Calculated properties

[r²SCAN] normal As-As bond with an extra O atom near the Al2O3/In0.5Ga0.5As(001) interface with As termination, top interface Al2O3/In0.5Ga0.5As(001) with As termination, no. 1, 1.2 Å on the In0.5Ga0.5As side (remark: one site in one model; one charge is only metastable; the passivant doesn't stay bonded at the defect; the defect moves or rebonds away from this site; a nearby site is lower; a lower state of another sort isn't counted; includes a wider rearrangement of the stack; the same calculation in HSE06 missed its lab check): thermodynamic charge-state transition energy (-1/-2) from the valence band top of In0.5Ga0.5As = -1.12 eV
[HISS] an In vacancy near the interface of pseudomorphic In0.5Ga0.5As on InP(001), 6.7 Å into the InP from interface 1, at a site bonded to 4 P (remark: one site in one model; one charge is only metastable; the defect moves or rebonds away from this site; not converged with the cell's size; the same calculation in HSE06 missed its lab check): thermodynamic charge-state transition energy (0/-1) from the valence band top of In0.5Ga0.5As = 1.00 eV